| Compound | Space group | Case | Theory | Remark | Result |
|---|---|---|---|---|---|
| NbO₅Ta | Pmc2₁, #26 | (010) in-plane biaxial strain of +3%, no out-of-plane cell relaxation | LAK | - | calculated E_gap 3.1 eV |
| ilmenite-type BiNaO₃ | - | applied [112̄0]–[11̄00] shear of +1.8% | PET-OMat-S (machine-learned potential) | - | strain energy 0.565 meV per atom; stress in shear 0.645 GPa |
| Gd₃In₅Ir₆ | Immm, #71 | - | PBE+U | - | ΔHf -0.4 eV/atom |
| GeHf₄O₁₆Si₂Sn | P4̄m2, #115 | +1.6% strain along [001], no Poisson relaxation | DFT-PBEsol | doubtful | strain energy 3.397 meV per atom |